{"formula": "Ge(111), with one H on each top Ge atom", "case": "etch step (*Ge)2GeF2 + HF(g) + HF(g) → (*Ge)GeF3 + *GeH + HF(g) (HF breaking the Ge-Ge back bond, with a second HF as the proton's relay; once the site has reacted with 1 HF), 1.25 nm² cell", "xc": "r2SCAN+rVV10", "remark": "its k-points omit Γ, so the gap may be too wide", "vacuum-aligned HOMO level of the starting slab [eV]": -5.20, "E_LUMO (slab, before reaction, vs. vacuum) [eV]": -3.65, "E_HOMO − E_vac of the slab (after the step, any gaseous product desorbed) [eV]": -5.45}
{"formula": "α-cristobalite SiO2(101) with 4.9 single silanols per nm²", "case": "reaction Sn-O-H* + SiCl4 → Sn-O-SiCl3* + HCl (next cycle's ligand exchange; following O-H* + SnCl4 → O-SnCl3* + HCl and then O-SnCl3* + H2O → O-SnCl2(OH)* + HCl and then O-SnCl2(OH)* + H2O → O-SnCl(OH)2* + HCl and then O-SnCl(OH)2* + H2O → O-Sn(OH)3* + HCl; the grafted Sn is bonded to one O and one OH of the surface), 1.63 nm² cell", "xc": "r2SCAN+rVV10", "remark": "the starting surface has a lower form", "energy of the slab's highest occupied state with respect to vacuum after reaction and desorption of any gaseous byproduct [eV]": -8.20, "vacuum-referenced LUMO level of the slab after the step and desorption of any gaseous product [eV]": -3.27, "Δμ_z per cell (z outward, surface after the step minus surface before, any gaseous product removed) [e Å]": -0.21}
{"formula": "Si0.5Ge0.5(100) with each Si–Ge dimer capped by OH at Si and H at Ge, alternating sides along the row", "case": "etch step (*Ge)(*GeH)(*Si)Si(OH) + HCl(g) → (*GeH)(*Si)SiCl(OH) + *GeH (HCl breaking the Si-Ge back bond), silicon atom with starting bonds of 1.66 Å to oxygen, 2.36 Å to silicon and 2.39 and 2.47 Å to germanium, losing the 2.39 Å bond, 1.22 nm² simulation cell", "xc": "r2SCAN+rVV10", "remark": "its k-points omit Γ, so the gap may be too wide; one random arrangement of the alloy", "vacuum-aligned HOMO level of the starting slab [eV]": -4.72, "E_LUMO (slab, before reaction, vs. vacuum) [eV]": -3.24, "E_HOMO − E_vac of the slab (after the step, any gaseous product desorbed) [eV]": -4.89, "vacuum-referenced energy of the slab's lowest unoccupied state after reaction and desorption of any volatile product [eV]": -3.25}
{"formula": "Si(100)-(2×1), with one H on each dimer atom", "case": "etch step (*Si)2(*SiH)SiF + HF(g) + H2O(g) → (*Si)(*SiH)SiF2 + *SiH + H2O(g) (HF breaking the Si-Si back bond, with H2O as the proton's relay; doped with P; P in place of a subsurface Si, two bonds from the site), 1.18 nm² cell", "xc": "r2SCAN+rVV10", "remark": "for very heavy doping, and the dopant's effect is uncertain by about 0.1 eV; its k-points omit Γ, so the gap may be too wide", "E_HOMO − E_vac of the slab (after the step, any gaseous product desorbed) [eV]": -4.90, "vacuum-referenced energy of the slab's lowest unoccupied state after reaction and desorption of any volatile product [eV]": -4.17}
{"formula": "hydroxylated monoclinic HfO2(-111), with 2.3 terminal OH, 2.3 bridging OH and 2.3 H2O per nm²", "case": "reaction O-H* + Hf(NEtMe)4 → O-Hf(NEtMe)3* + HNEtMe (first ligand exchange), 1.31 nm² cell", "xc": "r2SCAN+rVV10", "remark": "other bonds change too", "energy of the slab's highest occupied state with respect to vacuum after reaction and desorption of any gaseous byproduct [eV]": -4.88, "vacuum-referenced LUMO level of the slab after the step and desorption of any gaseous product [eV]": -1.16, "Δμ_z per cell (z outward, surface after the step minus surface before, any gaseous product removed) [e Å]": 0.50}
{"formula": "fluorinated wurtzite ZnO (0001) surface carrying 5.6 bridging F atoms per nm²", "case": "etch step *ZnF + HCl(g) → *ZnF-Cl + H (on 1 F), where Cl is shared with Zn (HCl splitting its H-Cl bond), Zn site with starting neighbours O 1.93 Å, O 1.93 Å, O 1.94 Å, F 2.07 Å, cell area 1.08 nm²", "xc": "r2SCAN+rVV10", "remark": "the polar slab has an unscreened field", "vacuum-aligned HOMO level of the starting slab [eV]": -6.82, "E_LUMO (slab, before reaction, vs. vacuum) [eV]": -5.23, "change in the slab's outward dipole per simulation cell from the unreacted surface to the products before desorption [e Å]": -0.07}
{"formula": "clean In0.5Ga0.5As(110)", "case": "etch step *GaBr + HBr(g) → *GaBr-Br + H (on 1 As), where Br is shared with Ga (HBr splitting its H-Br bond; once the site has reacted with 1 HBr), 1.46 nm² slab model", "xc": "r2SCAN+rVV10", "remark": "its k-points omit Γ, so the gap may be too wide; the alloy is an ordered stand-in", "vacuum-aligned HOMO level of the starting slab [eV]": -5.61, "E_LUMO (slab, before reaction, vs. vacuum) [eV]": -3.97}
{"formula": "H/Si(110)", "case": "neutral Ga atom on Si's site, lateral cell size 1.25 nm²", "xc": "r2SCAN+rVV10", "remark": "its k-points omit Γ, so the gap may be too wide", "highest occupied level of the slab (with Ga in the top atomic layer, without that site's H, relative to vacuum) [eV]": -4.97, "lowest unoccupied level of the slab (with Ga in the top atomic layer, without that site's H, relative to vacuum) [eV]": -3.52}
{"formula": "bare amorphous Al2O3", "case": "etch step ClF3(g) → ClF2 (on 1 Al and 1 O) + F (on 1 Al) (ClF3 breaking its Cl-F bond), 1.11 nm² cell", "xc": "r2SCAN+rVV10", "remark": "one patch of a glass that a learned potential made", "vacuum-aligned HOMO level of the starting slab [eV]": -7.20, "E_LUMO (slab, before reaction, vs. vacuum) [eV]": -2.90}
{"formula": "(0001)-oriented beta-Si3N4 with surface concentrations of 6.0 NH2/nm2 and 6.0 NH/nm2", "case": "reaction N-Ta(NH2)(NMe2)3* + NH3 → N-Ta(NH2)2(NMe2)2* + HNMe2 (co-reactant's ligand exchange; following N-H* + Ta(NMe2)5 → N-Ta(NMe2)4* + HNMe2 and then N-Ta(NMe2)4* + NH3 → N-Ta(NH2)(NMe2)3* + HNMe2; the grafted Ta is bonded to one NH of the surface), lateral cell size 1.50 nm²", "xc": "r2SCAN+rVV10", "vacuum-referenced highest occupied level of the unreacted slab [eV]": -4.34, "pre-reaction slab LUMO (vs. vacuum) [eV]": -1.00, "change in outward dipole moment per cell from the initial surface to the transition state [e Å]": -0.09}
{"formula": "a-InGaZnO4 at a surface coverage of 6.9 OH/nm²", "case": "reaction O-H* + ZnMe2 → O-ZnMe* + CH4 (first ligand exchange), lateral cell size 1.16 nm²", "xc": "r2SCAN+rVV10", "remark": "one patch of a glass that a learned potential made", "energy of the slab's highest occupied state with respect to vacuum after reaction and desorption of any gaseous byproduct [eV]": -5.79, "vacuum-referenced LUMO level of the slab after the step and desorption of any gaseous product [eV]": -3.97, "Δμ_z per cell (z outward, surface after the step minus surface before, any gaseous product removed) [e Å]": 0.01}
{"formula": "bare (111) surface of cubic bixbyite In2O3", "case": "etch step *InBr2 + HBr(g) → *InBr2-Br + H (on 1 Br), where Br is shared with In (HBr splitting its H-Br bond; once the site has reacted with 2 HBr), 1.78 nm² slab model", "xc": "r2SCAN+rVV10", "remark": "the reference surface relaxed to a lower form; the site starts with other ligands than the equation's", "vacuum-aligned HOMO level of the starting slab [eV]": -6.37, "E_LUMO (slab, before reaction, vs. vacuum) [eV]": -4.98, "change in outward dipole moment per cell from the initial surface to the transition state [e Å]": -0.13}
{"formula": "hydroxylated monoclinic-phase ZrO2(001) at 7.5 bridging OH per nm²", "case": "reaction O-Zr(C5H5)(NMe2)2* + H2O → O-Zr(C5H5)(NMe2)(OH)* + HNMe2 (co-reactant's ligand exchange; following O-H* + ZrCp(NMe2)3 → O-Zr(C5H5)(NMe2)2* + HNMe2; the grafted Zr is bonded to two O and one OH of the surface), lateral cell size 1.07 nm²", "xc": "r2SCAN+rVV10", "vacuum-referenced highest occupied level of the unreacted slab [eV]": -5.28, "pre-reaction slab LUMO (vs. vacuum) [eV]": -2.21, "change in outward dipole moment per cell from the initial surface to the transition state [e Å]": -0.01, "transition-state Hirshfeld charge of the reacting nitrogen atom [e]": -0.25}
{"formula": "a-Ta2O5 surface with OH coverage of 4.7 nm⁻²", "case": "etch step *Ta + *OH + HBr(g) → *Ta-Br + H2O(g) (HBr turning OH into H2O), Ta site with six starting O neighbours at 1.86, 1.90, 1.93, 1.97, 2.16, 2.17 Å, cell area 1.27 nm²", "xc": "r2SCAN+rVV10", "remark": "one patch of a glass that a learned potential made; the surface is metastable, as it has a lower form", "vacuum-aligned HOMO level of the starting slab [eV]": -6.64, "E_LUMO (slab, before reaction, vs. vacuum) [eV]": -2.91, "E_HOMO − E_vac of the slab (after the step, any gaseous product desorbed) [eV]": -7.23, "vacuum-referenced energy of the slab's lowest unoccupied state after reaction and desorption of any volatile product [eV]": -3.53}
{"formula": "pristine (110) facet of AlAs", "case": "reaction NH3(g) → NH2* + H* (dissociative adsorption; NH2 goes to the Al atom and H to the As atom) at two bonded surface atoms (bare Al and bare As), lateral cell size 1.36 nm²", "xc": "r2SCAN+rVV10", "remark": "its k-points omit Γ, so the gap may be too wide", "vacuum-referenced highest occupied level of the unreacted slab [eV]": -5.81, "pre-reaction slab LUMO (vs. vacuum) [eV]": -3.96}
{"formula": "clean AlN(10-10)", "case": "etch step CF4(g) → CF2 (on 1 N) + 2 F (each on 1 Al), with the surface's Al-N formed, and Al-N parted (CF4 breaking its C-F bond), 0.93 nm² slab model", "xc": "r2SCAN+rVV10", "remark": "crowded by its periodic images", "vacuum-aligned HOMO level of the starting slab [eV]": -5.85, "E_LUMO (slab, before reaction, vs. vacuum) [eV]": -2.73, "change in outward dipole moment per cell from the initial surface to the transition state [e Å]": 0.12}